{"formula": "zero-bias (short-circuit) FE-ZrO2(001) (Pca2_1) capacitor with two VO2-terminated SrVO3(001) contacts", "case": "8-cation-plane film, cubic perovskite SrVO3 lattice-matched to the film, atomically abrupt single-domain model, cubic fluorite (Fm-3m) reference for P", "xc": "PBEsol with a finer k-mesh on r2SCAN+rVV10 geometries", "remark": "the same calculation in HSE06 missed its lab check; the electrode is strained by up to 6.3%; an electrode reconstructed; sensitive to spin", "EC − EF at the interface that the polarisation points away from [eV]": 0.94, "hole injection barrier at the electrode to which the polarization points [eV]": 1.54}
{"formula": "MFM capacitor at V = 0 (film: Pca21 ZrO2 (001), both electrodes: Mo (110))", "case": "8 cation planes thick, bcc Mo strained to fit the film, abrupt single-domain model, polarization counted from cubic fluorite, with 1/2 O added for each outermost cation at its top interface, polarized away from the top interface", "xc": "LDA on r2SCAN+rVV10 geometries", "remark": "the same calculation in HSE06 missed its lab check", "EC − EF at the interface that the polarisation points away from [eV]": 1.00, "Schottky barrier for electrons ΦBn (P toward the contact) [eV]": 1.19, "Schottky barrier for holes ΦBp (P away from the contact) [eV]": 2.79, "hole injection barrier at the electrode to which the polarization points [eV]": 2.61}
{"formula": "wurtzite Al0.67Sc0.33N(0001) slab between two VN(001) contacts held at equal potential", "case": "8 cation layers thick, ordered alloy with minority cations in zigzag chains, rock-salt VN strained to match the film, abrupt interfaces, single domain", "xc": "PBEsol on r2SCAN+rVV10 geometries", "remark": "the same calculation in HSE06 missed its lab check; sensitive to spin", "EC − EF at the interface that the polarisation points away from [eV]": 1.15, "Schottky barrier for electrons ΦBn (P toward the contact) [eV]": 0.49, "Schottky barrier for holes ΦBp (P away from the contact) [eV]": 1.37, "hole injection barrier at the electrode to which the polarization points [eV]": 2.04}
{"formula": "ferroelectric orthorhombic (Pca2_1) Hf0.5Zr0.5O2(111) sandwiched between short-circuited Pt(111) electrodes", "case": "6 cation planes thick, ordered alloy, fcc Pt strained to fit the film, abrupt single-domain model, polarization counted from cubic fluorite, with 1/2 N added for each outermost cation at its top interface, polarized away from the top interface", "xc": "r2SCAN+rVV10", "remark": "the same calculation in HSE06 missed its lab check; an electrode reconstructed", "EC − EF at the interface that the polarisation points away from [eV]": 2.84, "Schottky barrier for electrons ΦBn (P toward the contact) [eV]": 2.41, "Schottky barrier for holes ΦBp (P away from the contact) [eV]": 1.71, "hole injection barrier at the electrode to which the polarization points [eV]": 2.14}
{"formula": "a shorted capacitor of polar (Pca21) Hf0.5Zr0.5O2 (001) between Rh(001) electrodes", "case": "8 cation planes thick, ordered alloy, fcc Rh strained to fit the film, abrupt single-domain model, polarization counted from cubic fluorite", "xc": "TASK on r2SCAN+rVV10 geometries", "remark": "the same calculation in HSE06 missed its lab check; the electrode is strained by up to 6.2%; an electrode reconstructed", "EC − EF at the interface that the polarisation points away from [eV]": 2.54, "Schottky barrier for electrons ΦBn (P toward the contact) [eV]": 3.27, "Schottky barrier for holes ΦBp (P away from the contact) [eV]": 2.80, "hole injection barrier at the electrode to which the polarization points [eV]": 2.07}
{"formula": "polar orthorhombic Hf0.5Zr0.5O2(001) thin film (space group Pca2_1) with silicon-terminated CoSi2(001) top and bottom electrodes shorted together", "case": "8 cation planes thick, ordered alloy, fluorite-type CoSi2 strained to fit the film, abrupt single-domain model, polarization counted from cubic fluorite, with 1/2 O added and 1/2 H added for each outermost cation at its top interface, polarized toward the top interface", "xc": "RPBE on r2SCAN+rVV10 geometries", "remark": "the same calculation in HSE06 missed its lab check; the electrode is strained by up to 5.1%; an electrode reconstructed; electrons in the film probably pin an interface's barrier", "EC − EF at the interface that the polarisation points away from [eV]": 1.23, "Schottky barrier for electrons ΦBn (P toward the contact) [eV]": 0.32, "Schottky barrier for holes ΦBp (P away from the contact) [eV]": 2.90, "hole injection barrier at the electrode to which the polarization points [eV]": 3.80}
{"formula": "short-circuited metal-insulator-metal stack (metal: Ir(111), insulator: wurtzite Ga0.67Sc0.33N(0001))", "case": "8-cation-layer monodomain film, zigzag-chain ordering of the minority cation, abrupt interfaces, face-centered cubic iridium strained to match", "xc": "r2SCAN+rVV10", "remark": "the same calculation in HSE06 missed its lab check", "EC − EF at the interface that the polarisation points away from [eV]": 1.78, "Schottky barrier for electrons ΦBn (P toward the contact) [eV]": 2.28, "Schottky barrier for holes ΦBp (P away from the contact) [eV]": 1.71, "hole injection barrier at the electrode to which the polarization points [eV]": 1.22}
{"formula": "short-circuited CoAl/PbZr0.5Ti0.5O3/CoAl (001) heterostructure with Co-terminated CoAl and with PbZr0.5Ti0.5O3 in the tetragonal P4mm phase", "case": "16 cation planes thick, ending in (Zr,Ti)O2 below and PbO above, ordered alloy, CsCl-type CoAl strained to fit the film, abrupt single-domain model, polarized toward the top interface", "xc": "HSE06 band edges on the r2SCAN+rVV10 line-up", "remark": "this method missed its lab check; sensitive to spin", "EC − EF at the interface that the polarisation points away from [eV]": 1.69, "Schottky barrier for electrons ΦBn (P toward the contact) [eV]": 0.66, "Schottky barrier for holes ΦBp (P away from the contact) [eV]": 1.85, "hole injection barrier at the electrode to which the polarization points [eV]": 2.88}
{"formula": "shorted Pt(111)/w-Al0.67Sc0.33N(0001)/W(110) stack, listed bottom/film/top", "case": "8 cation planes thick, ordered alloy with zigzag chains of the rarer cation, fcc Pt and bcc W strained to fit the film, abrupt single-domain model, polarized away from the top interface", "xc": "spin-polarized r2SCAN+rVV10 on geometries relaxed without spin", "remark": "the same calculation in HSE06 missed its lab check; an electrode reconstructed", "EC − EF at the interface that the polarisation points away from [eV]": 1.02, "Schottky barrier for electrons ΦBn (P toward the contact) [eV]": 2.22, "Schottky barrier for holes ΦBp (P away from the contact) [eV]": 2.38, "hole injection barrier at the electrode to which the polarization points [eV]": 1.18}
{"formula": "MFM capacitor at V = 0 (film: Pca21 HfO2 (001), both electrodes: W (110))", "case": "8 cation planes, body-centred cubic W strained to fit the film, ideally sharp interfaces, monodomain, P taken relative to cubic fluorite, top interface with 1/2 N added and 1/2 O removed per outermost cation, P toward the top interface", "xc": "RPBE on r2SCAN+rVV10 geometries", "remark": "the same calculation in HSE06 missed its lab check", "EC − EF at the interface that the polarisation points away from [eV]": 1.58, "Schottky barrier for electrons ΦBn (P toward the contact) [eV]": 1.28, "Schottky barrier for holes ΦBp (P away from the contact) [eV]": 2.97, "hole injection barrier at the electrode to which the polarization points [eV]": 3.27}
{"formula": "MFM capacitor at V = 0 (film: Pca21 Hf0.5Zr0.5O2 (001), both electrodes: W (110))", "case": "8 cation planes thick, ordered alloy, bcc W strained to fit the film, abrupt single-domain model, polarization relative to cubic fluorite, Nb replacing the metal in the top electrode's first plane, P pointing away from the top interface", "xc": "HSE06 band edges on the r2SCAN+rVV10 line-up", "remark": "this method missed its lab check", "EC − EF at the interface that the polarisation points away from [eV]": 1.59, "Schottky barrier for electrons ΦBn (P toward the contact) [eV]": 2.45, "Schottky barrier for holes ΦBp (P away from the contact) [eV]": 4.20, "hole injection barrier at the electrode to which the polarization points [eV]": 3.34}
{"formula": "a shorted capacitor of wurtzite Zn0.67Mg0.33O (0001) between N-ended MoN(0001) electrodes", "case": "8 cation planes thick, ordered alloy with zigzag chains of the rarer cation, NiAs-type MoN strained to fit the film, abrupt single-domain model", "xc": "LDA on r2SCAN+rVV10 geometries", "remark": "the same calculation in HSE06 missed its lab check; an electrode reconstructed; carriers spilled into the film in r2SCAN+rVV10, so barriers and fields reflect a pinned band edge, not the interface", "EC − EF at the interface that the polarisation points away from [eV]": 1.77, "Schottky barrier for electrons ΦBn (P toward the contact) [eV]": 1.23, "Schottky barrier for holes ΦBp (P away from the contact) [eV]": -0.09, "hole injection barrier at the electrode to which the polarization points [eV]": 0.45}
{"formula": "ferroelectric Pca2_1 Hf0.5Zr0.5O2(001) film sandwiched between N-terminated TiN(111) electrodes under short-circuit conditions", "case": "8-cation-layer single-domain film, chemically ordered alloy, rock-salt TiN electrodes strained to match it, abrupt interfaces, polarization relative to cubic fluorite, O-enriched top interface (1/2 atom added per outermost cation), polarized toward the top electrode", "xc": "RPBE on r2SCAN+rVV10 geometries", "remark": "the same calculation in HSE06 missed its lab check; an electrode reconstructed", "EC − EF at the interface that the polarisation points away from [eV]": 2.02, "Schottky barrier for electrons ΦBn (P toward the contact) [eV]": 2.42, "Schottky barrier for holes ΦBp (P away from the contact) [eV]": 2.13, "hole injection barrier at the electrode to which the polarization points [eV]": 1.73}
{"formula": "FE PbZr0.5Ti0.5O3 (tetragonal, P4mm, (001) orientation) contacted on both sides by TiN(001) electrodes shorted together", "case": "16 cation planes thick, ending in (Zr,Ti)O2 below and PbO above, ordered alloy, rock-salt TiN strained to fit the film, abrupt single-domain model, polarized toward the top interface", "xc": "spin-polarized r2SCAN+rVV10 on geometries relaxed without spin", "remark": "the same calculation in HSE06 missed its lab check; the electrode is strained by up to 5.5%; sensitive to spin", "EC − EF at the interface that the polarisation points away from [eV]": 0.34, "Schottky barrier for electrons ΦBn (P toward the contact) [eV]": 0.22, "Schottky barrier for holes ΦBp (P away from the contact) [eV]": 2.47, "hole injection barrier at the electrode to which the polarization points [eV]": 2.58}
{"formula": "a shorted capacitor of polar (Pca21) Hf0.5Zr0.5O2 (001) between Cu(111) electrodes", "case": "8 cation planes thick, ordered alloy, fcc Cu strained to fit the film, abrupt single-domain model, polarization counted from cubic fluorite", "xc": "PBEsol with a finer k-mesh on r2SCAN+rVV10 geometries", "remark": "the same calculation in HSE06 missed its lab check", "Schottky barrier for electrons ΦBn (P toward the contact) [eV]": 2.42, "hole injection barrier at the electrode to which the polarization points [eV]": 1.63}
{"formula": "a shorted capacitor of wurtzite Zn0.67Mg0.33O (0001) between Hf(0001) electrodes", "case": "8 cation planes thick, ordered alloy with zigzag chains of the rarer cation, hcp Hf strained to fit the film, single domain", "xc": "LDA on r2SCAN+rVV10 geometries", "remark": "the same calculation in HSE06 missed its lab check; an interface reacted; a band edge is near the Fermi level in r2SCAN+rVV10, so carriers may spill into the film", "EC − EF at the interface that the polarisation points away from [eV]": -0.60, "Schottky barrier for electrons ΦBn (P toward the contact) [eV]": -0.47, "Schottky barrier for holes ΦBp (P away from the contact) [eV]": 2.26, "hole injection barrier at the electrode to which the polarization points [eV]": 2.13}
{"formula": "MFM capacitor at V = 0 (film: Pca21 ZrO2 (001), both electrodes: W (110))", "case": "8 cation planes thick, bcc W strained to fit the film, abrupt single-domain model, polarization counted from cubic fluorite, with 1/2 O removed and 1/2 N added for each outermost cation at its top interface, polarized away from the top interface", "xc": "LDA on r2SCAN+rVV10 geometries", "remark": "the same calculation in HSE06 missed its lab check", "EC − EF at the interface that the polarisation points away from [eV]": 1.17, "Schottky barrier for electrons ΦBn (P toward the contact) [eV]": 1.57, "Schottky barrier for holes ΦBp (P away from the contact) [eV]": 2.63, "hole injection barrier at the electrode to which the polarization points [eV]": 2.24}
{"formula": "MFM capacitor at V = 0 (film: Pca21 HfO2 (001), both electrodes: Mo (110))", "case": "8 cation planes thick, bcc Mo strained to fit the film, abrupt single-domain model, polarization counted from cubic fluorite, with 1/2 O removed for each outermost cation at its top interface, polarized away from the top interface", "xc": "PBEsol with a finer k-mesh on r2SCAN+rVV10 geometries", "remark": "the same calculation in HSE06 missed its lab check", "EC − EF at the interface that the polarisation points away from [eV]": 1.44, "Schottky barrier for electrons ΦBn (P toward the contact) [eV]": 2.18, "Schottky barrier for holes ΦBp (P away from the contact) [eV]": 2.97, "hole injection barrier at the electrode to which the polarization points [eV]": 2.24}
{"formula": "TiN/Al0.67Sc0.33N/TiN stack in short circuit ((0001)-oriented wurtzite film, Ti-terminated (111) electrodes)", "case": "8 cation layers, zigzag-chain ordered alloy, rock-salt TiN lattice-matched to the film, abrupt monodomain, interfacial electrode metal plane at the top interface substituted by W, polarization directed toward the top interface", "xc": "r2SCAN+rVV10", "remark": "the same calculation in HSE06 missed its lab check; the electrode is strained by up to 5.6%; an electrode reconstructed", "EC − EF at the interface that the polarisation points away from [eV]": 0.69, "Schottky barrier for electrons ΦBn (P toward the contact) [eV]": 1.45, "Schottky barrier for holes ΦBp (P away from the contact) [eV]": 2.67, "hole injection barrier at the electrode to which the polarization points [eV]": 1.91}
{"formula": "a shorted capacitor of tetragonal (P42/nmc) Hf0.5Zr0.5O2 (100) between RuAl(110) electrodes", "case": "8 cation planes thick, ordered alloy, clamped to the polar phase's lattice, pseudocubic indices, fourfold axis in the plane along the polar phase's long axis, CsCl-type RuAl strained to fit the film, abrupt single-domain model", "xc": "HSE06 band edges on the r2SCAN+rVV10 line-up", "remark": "this method missed its lab check", "(φn,top + φn,bottom)/2 [eV]": 1.74, "two-interface average hole barrier Φh [eV]": 4.25}
{"formula": "short-circuited metal-insulator-metal stack (metal: W(110), insulator: wurtzite Al0.67Sc0.33N(0001))", "case": "8 cation planes thick, ordered alloy with zigzag chains of the rarer cation, bcc W strained to fit the film, abrupt single-domain model, with 2/3 N added for each outermost cation at its top interface, polarized away from the top interface", "xc": "LDA on r2SCAN+rVV10 geometries", "remark": "the same calculation in HSE06 missed its lab check; an electrode reconstructed", "EC − EF at the interface that the polarisation points away from [eV]": 1.55, "Schottky barrier for electrons ΦBn (P toward the contact) [eV]": 1.10, "Schottky barrier for holes ΦBp (P away from the contact) [eV]": 1.16, "hole injection barrier at the electrode to which the polarization points [eV]": 1.61}
{"formula": "shorted capacitor of wurtzite Al0.67Sc0.33N (0001) on Pt(111) and under Nb-ended NbN(111)", "case": "8 cation planes thick, ordered alloy with zigzag chains of the rarer cation, fcc Pt and rock-salt NbN strained to fit the film, abrupt single-domain model, polarized away from the top interface", "xc": "r2SCAN+rVV10", "remark": "the same calculation in HSE06 missed its lab check; the top electrode is strained by up to 5.0%", "EC − EF at the interface that the polarisation points away from [eV]": 1.23, "Schottky barrier for electrons ΦBn (P toward the contact) [eV]": 2.25, "Schottky barrier for holes ΦBp (P away from the contact) [eV]": 2.14, "hole injection barrier at the electrode to which the polarization points [eV]": 1.11}
{"formula": "short-circuited ZrB2/wz-Ga0.67Sc0.33N/ZrB2 heterostructure (B-terminated electrodes, all layers (0001)-oriented)", "case": "8 cation monolayers, alloy ordered with zigzag chains of the minor cation, misfit taken up by straining the AlB2-type ZrB2, atomically abrupt interfaces, no domain walls", "xc": "PBEsol with a finer k-mesh on r2SCAN+rVV10 geometries", "remark": "the same calculation in HSE06 missed its lab check", "EC − EF at the interface that the polarisation points away from [eV]": 1.11, "Schottky barrier for electrons ΦBn (P toward the contact) [eV]": 1.93, "Schottky barrier for holes ΦBp (P away from the contact) [eV]": 1.94, "hole injection barrier at the electrode to which the polarization points [eV]": 1.12}
{"formula": "ferroelectric Pca2_1 HfO2(001) film sandwiched between C-terminated TiC(111) electrodes under short-circuit conditions", "case": "8 cation planes thick, rock-salt TiC strained to fit the film, single domain, polarization counted from cubic fluorite", "xc": "r2SCAN+rVV10", "remark": "the same calculation in HSE06 missed its lab check; an electrode reconstructed; an interface reacted", "EC − EF at the interface that the polarisation points away from [eV]": 1.80, "Schottky barrier for electrons ΦBn (P toward the contact) [eV]": 2.99, "Schottky barrier for holes ΦBp (P away from the contact) [eV]": 3.27, "hole injection barrier at the electrode to which the polarization points [eV]": 2.08}